crystal; symmetry; functional; net magnetic moment μ [μ_B/atom]
CaGeF6; R-3, rhombohedral; DFT-r2SCAN; 0.00
WTaB4; P6_3mc, hexagonal; DFT-r2SCAN; 0.00
CuIrOsTi2; I4mm, tetragonal; DFT-PBE; 0.00
Ba2CaAl3Si3; R32; DFT-r2SCAN; 0.00